Simulation summary

| formula | space group | case | functional | remark | result |
|---|---|---|---|---|---|
| S_O near the amorphous HfO2/MoS2 monolayer heterointerface | - | 1.2 Å from interface 1 in a-HfO2, coordinated by 3 Hf | HSE06+D3(BJ) | one site in one model; this method missed its lab check | isotropic 33S hyperfine parameter at the most spin-polarized atom in charge state +3 28.5 MHz |
| otherwise H-terminated Si(001)-2×1 | - | band of the symmetric Ge-H stretch of GeH2 bonded to Ge and Si (one mode per cell) at the reacting site after the step Ge2H6(g) → Ge2H5* + H* (at the two atoms of one dimer (bare Si and bare Si)), slab model with a cell area of 2.4 nm² | PBEsol | not checked against measurements; the product may have lower forms | infrared intensity per cell for polarization perpendicular to the surface 3.1 km/mol |
| clean Ir(111) | - | Ti atom (bonded to 4 I, and to 4 Ir of the surface) of intact adsorbed TiI4, adsorbed at an areal density of 0.98/nm² | r2SCAN+rVV10 | partly dissociated, with a bond stretched by over 18%; at best metastable, as a reacted form is lower | d_min(Ti–I) 2.75 Å; longest Ti–I bond 3.20 Å; smallest r(Ti–Ir) to a substrate atom 2.30 Å; max. Ti-Ir bond length (adsorbate-substrate) 3.13 Å; height above the topmost non-hydrogen atom of the adsorbate-free surface 2.0 Å |
| A-La2O3 | - | (O_i + Hf_La) complex, charge +2, spin 1/2, about C1 symmetry, nucleus: La with 7 O at 2.32 to 2.73 Å, 2.65 Å from the atom with the most spin | r2SCAN on HSE06 geometries | the isotropic part lacks core polarization | A_iso(¹³⁹La) 16.8 MHz; axial component T of the ¹³⁹La A-tensor (A∥ = a_iso + 2T) 19.5 MHz |
| rutile SnO2 | P42/mnm | interstitial Fe, charge +2, 4 unpaired electrons, no free-carrier scattering, 1e20 defects/cm³ | HSE06 (partly with r2SCAN force constants) + T-matrix and Boltzmann transport | the same calculation in r2SCAN missed its lab check on dopants that give free carriers; the defect's scattering is probably a little low; leaves out scattering by the defect's spin or reorientation | κL (⊥ c, 300 K) 26.2 W m-1 K-1; κph(300 K) along c 42.5 W m-1 K-1 |
| amorphous InZnO_x (In/Zn = 1/2) | - | O atom (neighbours Zn at 1.97 Å (which has 4 O), Zn at 2.01 Å (4 O), In at 2.09 Å (5 O), In at 2.24 Å (5 O); 2.53 Å from the defect) at an O vacancy with one H 2.4 Å away (charge -1; as H on metal; the missing O was bonded to 2 In and 2 Zn; the metals nearest to the vacant site are In at 1.8 Å, Zn at 2.2 Å, In at 2.4 Å, Zn at 2.4 Å and Zn at 3.5 Å) | r2SCAN ΔSCF | not checked against measurements; a learned potential made the glass; it may ionize in a larger cell; metals trap two of the electrons, and in HSE06 such forms are almost never as stable as charge +1; without the cell's charged background, about 0.2 eV higher per unit of positive charge | XPS chemical shift ΔEb of the O 1s level relative to its mean in the defect-free film 0.29 eV |
| Si0.5Ge0.5(100)-(2×1) slab whose dimer atoms each carry one Cl | - | O atom (bonded to Ru; one of 2 alike) of intact adsorbed RuO4, adsorbed at an areal density of 0.82/nm² | r2SCAN on r2SCAN+rVV10 geometries | one random arrangement of the alloy; at best metastable, as a reacted form is lower; a bond of the surface opens | net Bader charge of the oxygen atom in the ground state -0.57 e |
| a-In–Ga–Zn–O with cation ratio In:Ga:Zn = 1:1:4 | - | O atom (bonded to 1 Ga and 2 Zn; 2.59 Å from the defect) at an O vacancy holding one H (charge -1; as H on metal; the missing O was bonded to 1 In and 2 Zn; nearest metals Zn at 1.6 Å, Zn at 1.8 Å, In at 1.8 Å, Zn at 2.8 Å and In at 2.9 Å) | r2SCAN | not checked against measurements; a learned potential made the glass; metals trap two of the electrons, and in HSE06 such forms are almost never as stable as charge +1; without the cell's charged background, about 0.2 eV higher per unit of positive charge; with the core hole its sign may differ | ΔEB(O 1s, initial state) with respect to the pristine-film O average -0.33 eV; initial-state O 1s core-level binding energy shift relative to the same atom in the defect-free structure -0.05 eV |
| β-phase Ga2O3 (010) facet with a hydroxyl layer of 5.8 terminally bound and 5.8 bridge-bonded OH per nm² | - | C atom (in C4H10GaO3; bonded to 3 H and C) of the adsorbed product of the step O-GaEt2* + O3 → O-GaEt(CH2CH2-OOOH)* (earlier: GaEt3 binds at O-H and loses Et as C2H6), adsorbed at an areal density of 0.73/nm² | PBEsol ΔSCF on r2SCAN+rVV10 geometries | not checked against measurements; the product may have lower forms | C 1s XPS chemical shift vs. C bonded to 3 H and one C in gaseous TEGa -0.80 eV |
| amorphous GaZnO_x (Ga/Zn = 1/1) | - | O atom (neighbours Ga at 1.83 Å (which has 4 O), Ga at 1.87 Å (4 O), Ga at 2.18 Å (6 O); 2.01 Å from the defect) at an O vacancy (charge +2; the missing O was bonded to 2 Ga and 1 Zn; nearest metals Zn at 1.6 Å, Ga at 2.2 Å, Ga at 2.6 Å, Zn at 3.2 Å and Ga at 3.3 Å), convolved with a 1 eV broadening function, energies calibrated on the observed peak of ZnO | r2SCAN with half a core hole | not checked against measurements; a learned potential made the glass; includes a lasting rearrangement of the glass | O K-edge XAS peak cross-section (1st of 2 peaks) 0.98 Mb; O K-edge absorption cross section at the 2nd of 2 peaks 1.24 Mb |
| surface reaction CH3OH(ads) → CH2OH(ads) + H(ads) on Cp-covered Ru(0001) (1.3 Cp nm⁻²) | - | periodic surface cell of 1.59 square nanometres | RPBE//rev-vdW-DF2 | any barrier to entering the layer is left out | saddle-point energy with respect to the gaseous reactant 0.95 eV |
| reaction Ru(chd)(CO)3* → Ru(cyclo[CH2CHCHCHCHCH])(CO)3* + H* on Ru/Si-terminated CsCl-type RuSi(110) | - | chd: 1,3-cyclohexadiene | r2SCAN+rVV10//rev-vdW-DF2 | this method puts whole depositions too far uphill; an adsorbate's ring lies on the surface, and has nearly left its metal | energy of reaction with all species adsorbed separately 0.04 eV |
| bare wurtzite ZnO(10-10) | - | reaction TiCl3* → TiCl2* + Cl* (further dissociation; following TiCl4 → TiCl3* + Cl*; the grafted Ti is bonded to two O of the surface), 1.34 nm² cell | r2SCAN+rVV10 | - | qB(reacting O, TS) -1.28 e; qB(reacting Ti, TS) 2.21 e; qB(reacting Cl, TS) -0.64 e |
| V2AlC | P63/mmc | Mn migration by the interstitial mechanism | PBEsol on r2SCAN geometries | - | m_Mn, lowest-energy state 0.68 μ_B |
| bilayer of HfSSe (S-Hf-Se from the bottom) on ZrS2 in AbC AcB stacking | - | stacking notation starts at the bottom, capitals mark anions, common in-plane lattice imposed on the layers | LDA | not checked against measurements | van der Waals gap (distance between facing atomic planes) 2.872 Å; electrostatic potential of the top vacuum region relative to the bottom one 46.3 mV; frequency of the shearing vibration between rigid layers 14.3 cm^-1; rigid-layer breathing mode frequency 36.0 cm^-1 |
| HfZrO4 | Pc | Sc on Hf's site next to interstitial H, net spin 1 μB at charge +1 and 0 μB at charge 0, in a metastable form at charge +1 | HISS | the host also self-traps holes; such barriers missed their lab check, and real ones can be far lower | classical hole capture barrier at charge 0 from the configuration coordinate diagram 0.02 eV; hole capture barrier from Marcus theory (initial charge state 0) 0.02 eV |